Calculated properties

Task: estimate the r2SCAN+rVV10 result for a ThS$_2$(001)/hexagonal MoTe$_2$(0001) junction.
Answer: ideal work of separation (W$_{sep}$) 0.378 J m-2, shortest film–substrate distance 3.32 angstrom and dipole-induced potential shift at the interface 1.13 eV

Task: estimate the r2SCAN+rVV10 result for an In$_2$Se$_3$(10$\bar{1}$0)/RbDyS$_2$(0001) junction.
Answer: ideal work of separation (W$_{sep}$) 0.665 J m-2, shortest film–substrate distance 2.53 angstrom and dipole-induced potential shift at the interface 4.03 eV

Q: What does r2SCAN+rVV10 with HSE06 band edges give for GaAs(110)/SrCN$_2$(01$\bar{1}$2), coincidence cell 2?
A: The hole barrier from the film into the substrate is 1.95 eV and the electron barrier from the substrate into the film is -1.15 eV.

Q: What does r2SCAN+rVV10 with HSE06 band edges give for I4/mmm Ba2ZrO4(110) on I-42d ZnSnAs2(101), fit 2?
A: The hole barrier from the film into the substrate is -2.12 eV and the electron barrier from the substrate into the film is 1.84 eV.